Calculated properties

| Formula | Symmetry | Case | Functional | Remark | Result |
|---|---|---|---|---|---|
| CrInTe4 | P2/m | -4.5% uniaxial strain along [010] | r2SCAN | - | DOS within ~0.4 eV of E$_{F}$ 0.416 states/eV per atom; highest spin magnetic moment among all atomic sites 2.694 Bohr magnetons |
| In$_{5}$AlNAs$_{5}$ | Cm, #8 | - | PBEsol | - | DOS within ~0.4 eV of E$_{F}$ 0.139 states/eV per atom |
| Np$_{2}$Te$_{5}$ | P4$_{2}$/nmc, #137 | - | r2SCAN | - | DOS within ~0.4 eV of E$_{F}$ 0.699 states/eV per atom; near-E$_{F}$ spin polarization 69.98 % |
| Ti4CoNiAl5 | Pm | - | r2SCAN | - | DOS within ~0.4 eV of E$_{F}$ 0.553 states/eV per atom |
| CeNiAlGa3 | Cmcm | on the lattice of CeNiAlSi3 | LDA | - | DOS within ~0.4 eV of E$_{F}$ 1.266 states/eV per atom |
| RuIrO4 | Pmn21 | +2.4% biaxial strain in the (001) plane | MS1 | doubtful: the average over energy may be far from the value at the Fermi level itself, and can even change the other way | DOS within ~0.4 eV of E$_{F}$ 0.438 states/eV per atom |
| TiCu$_{3}$ | Pmmn, #59 | - | BEEF-vdW | - | DOS within ~0.4 eV of E$_{F}$ 0.648 states/eV per atom |
| Mo4Se6TeS | P1 | - | mBEEF | - | DOS within ~0.4 eV of E$_{F}$ 0.233 states/eV per atom |
| Nb$_{10}$FeCo | I4/mmm, #139 | - | vdW-DF2 | - | DOS within ~0.4 eV of E$_{F}$ 1.105 states/eV per atom; near-E$_{F}$ spin polarization 3.43 %; highest spin magnetic moment among all atomic sites 0.889 Bohr magnetons |
| In$_{6}$PBi$_{2}$Sb$_{3}$ | Cm, #8 | +3% [001] uniaxial strain, lateral dimensions fixed | MS1 | - | DOS within ~0.4 eV of E$_{F}$ 0.098 states/eV per atom |
| Au$_{8}$InSn$_{2}$ | C2/m, #12 | -1.5% biaxial strain parallel to (001) | r2SCAN | - | DOS within ~0.4 eV of E$_{F}$ 0.318 states/eV per atom |
| WHfS$_{2}$Te$_{2}$ | P$\bar{3}$m1, #164 | at p = 3 GPa | LDA | - | DOS within ~0.4 eV of E$_{F}$ 0.437 states/eV per atom |
| Pd8Zn2Sb | C2/m | - | PBEsol | - | DOS within ~0.4 eV of E$_{F}$ 0.480 states/eV per atom |
| Ni$_{9}$BiSb$_{2}$O$_{3}$ | P$\bar{3}$m1, #164 | applied [0001]–[1$\bar{1}$00] shear of +1.2% | PBEsol | - | DOS within ~0.4 eV of E$_{F}$ 0.785 states/eV per atom; total energy per atom referenced to zero strain 0.030 meV/atom; shear component of the stress tensor 0.069 GPa |
| CoRhNi$_{10}$ | I4/mmm, #139 | - | mBEEF | - | DOS within ~0.4 eV of E$_{F}$ 0.998 states/eV per atom; near-E$_{F}$ spin polarization -71.90 %; highest spin magnetic moment among all atomic sites 2.083 Bohr magnetons |
| In$_{8}$C$_{4}$S$_{2}$TeSe | Imm2, #44 | - | SG4 | - | DOS within ~0.4 eV of E$_{F}$ 0.249 states/eV per atom |